Simulation summary

Within r²SCAN, a small electron polaron in ZnInAlO₄ (space group Cmcm, no. 63) (remark: no self-trapped carrier was found) is found to have a trapping energy of 0.00 eV. Within r²SCAN, a self-trapped hole polaron in AgSbF₆ (space group Ia3̄, no. 206) is found to have a trapping energy of 0.94 eV, a level above valence band of 2.00 eV, a distortion energy of 1.06 eV and a hopping barrier of 0.25 eV. Within r²SCAN, a self-trapped hole polaron in anatase TiO₂ is found to have a trapping energy of 0.35 eV, a level above valence band of 1.25 eV, a distortion energy of 0.90 eV and a hopping barrier of 0.09 eV. A small electron polaron in monoclinic LaVO₄ was studied in r²SCAN, where its trapping energy equals 0.87 eV, its level below conduction band equals 1.86 eV, its distortion energy equals 0.99 eV and its hopping barrier equals 0.35 eV. A self-trapped hole in Ca3Cu2Zn2As4 (space group P-3m1) was studied in r²SCAN (remark: no self-trapped carrier was found), where its trapping energy equals 0.00 eV. A small electron polaron in BaZnSnS₄ (space group Fdd2, no. 43) was studied in r2SCAN+rVV10, where its trapping energy equals 0.52 eV, its level below conduction band equals 1.36 eV, its distortion energy equals 0.84 eV and its hopping barrier equals 0.30 eV. Within r2SCAN+rVV10, a small electron polaron in tetragonal BiOCl (space group P4/nmm, no. 129) (remark: no self-trapped carrier was found) is found to have a trapping energy of 0.00 eV. Within r2SCAN+rVV10, a self-trapped hole in CdSnAsP (space group I212121) (remark: no self-trapped carrier was found) is found to have a trapping energy of 0.00 eV. Within r²SCAN, a small electron polaron in LiCuO (space group I4/mmm, no. 139) (remark: no self-trapped carrier was found) is found to have a trapping energy of 0.00 eV. Within r²SCAN, a small electron polaron in AgBS₂ (space group R3c, no. 161) (remark: no self-trapped carrier was found) is found to have a trapping energy of 0.00 eV. Within r²SCAN, a self-trapped hole polaron in ordered Cd₀.₂₅Zn₀.₇₅S (space group P4̄3m, no. 215) (remark: no self-trapped carrier was found) is found to have a trapping energy of 0.00 eV. Within r²SCAN, a self-trapped electron in Mg2SiO4 (space group Cmc21) is found to have a trapping energy of 0.50 eV, a level below conduction band of 3.47 eV and a distortion energy of 2.97 eV. A self-trapped hole polaron in (NH₄)₂Mg₃(SO₄)₃(OH)₂·2H₂O (space group Cmc2₁, no. 36) was studied in r2SCAN+rVV10, where its trapping energy equals 1.13 eV, its level above valence band equals 2.81 eV and its distortion energy equals 1.68 eV. Within r2SCAN+rVV10, a small electron polaron in Cd₂AsCl₂ (space group P2₁/c, no. 14) (remark: no self-trapped carrier was found) is found to have a trapping energy of 0.00 eV. A self-trapped hole polaron in luzonite-type In₀.₇₅Ga₀.₂₅As (space group P4̄3m, no. 215) was studied in r2SCAN+rVV10 (remark: no self-trapped carrier was found), where its trapping energy equals 0.00 eV. Within r²SCAN, a self-trapped electron in Ba4AgAuO6 (space group Cmcm) is found to have a trapping energy of 0.78 eV, a level below conduction band of 1.73 eV, a distortion energy of 0.95 eV and a hopping barrier of 0.40 eV. A self-trapped electron in Li5ReO6 (space group C2/m) was studied in r²SCAN, where its trapping energy equals 0.51 eV, its level below conduction band equals 1.44 eV, its distortion energy equals 0.93 eV and its hopping barrier equals 0.16 eV. Within r²SCAN, a small electron polaron in CuMg₂GaS₄ (space group I4̄2m, no. 121) (remark: no self-trapped carrier was found) is found to have a trapping energy of 0.00 eV. A self-trapped hole polaron in W₃Se₄S₂ (space group P6̄m2, no. 187) was studied in r2SCAN+rVV10 (remark: The perfect crystal gains by a distortion that a defect or a carrier set off in another calculation, so it is probably unstable at 0 K, and these numbers are for the undistorted form; no self-trapped carrier was found), where its trapping energy equals 0.00 eV. A self-trapped hole polaron in ilmenite-type MgSiO₃ was studied in r²SCAN, where its trapping energy equals 0.93 eV, its level above valence band equals 2.39 eV, its distortion energy equals 1.46 eV and its hopping barrier equals 0.29 eV. A self-trapped hole polaron in HgBeS₂ (space group I4̄2d, no. 122) was studied in r²SCAN (remark: no self-trapped carrier was found), where its trapping energy equals 0.00 eV. A self-trapped electron in BaWTeO5F2 (space group P21/c) was studied in r²SCAN, where its trapping energy equals 0.92 eV, its level below conduction band equals 2.14 eV, its distortion energy equals 1.22 eV and its hopping barrier equals 0.49 eV. A small electron polaron in Th₂Se₅ (space group Pbcn, no. 60) was studied in r²SCAN (remark: no self-trapped carrier was found), where its trapping energy equals 0.00 eV. Within r²SCAN, a small electron polaron in SrVO₂(SeO₃)F (space group Pbca, no. 61) is found to have a trapping energy of 0.97 eV, a level below conduction band of 1.94 eV, a distortion energy of 0.97 eV and a hopping barrier of 0.37 eV. Within r2SCAN+rVV10, a small electron polaron in C₁₀H₈CdN₆S₂ (space group Cmce, no. 64) is found to have a trapping energy of 0.27 eV, a level below conduction band of 0.73 eV and a distortion energy of 0.46 eV. A small electron polaron in Sn₅W₈O₂₂ (space group P6₃/m, no. 176) was studied in r²SCAN (remark: the carrier may be free), where its trapping energy equals 0.20 eV. Within r2SCAN+rVV10, a small electron polaron in Ba₂P₂Se₆ (space group P2₁/c, no. 14) is found to have a trapping energy of 0.25 eV, a level below conduction band of 1.11 eV and a distortion energy of 0.86 eV. A self-trapped hole polaron in Ga₂TeSe₄ (space group I4/m, no. 87) was studied in r2SCAN+rVV10 (remark: no self-trapped carrier was found), where its trapping energy equals 0.00 eV. Within r²SCAN, a small electron polaron in CaIn₂S₄ (space group Cccm, no. 66) is found to have a trapping energy of 0.07 eV, a level below conduction band of 0.88 eV and a distortion energy of 0.81 eV. A self-trapped hole in CaAl4O7 (space group C2/c) was studied in r²SCAN, where its trapping energy equals 0.94 eV, its level above valence band equals 2.52 eV and its distortion energy equals 1.58 eV. A self-trapped hole in SrZnSn(PO4)2 (space group P-1) was studied in r²SCAN, where its trapping energy equals 0.91 eV, its level above valence band equals 2.33 eV and its distortion energy equals 1.42 eV. A self-trapped electron in ZrGeO4 (space group I41/a) was studied in r²SCAN, where its trapping energy equals 0.26 eV, its level below conduction band equals 1.51 eV and its distortion energy equals 1.25 eV.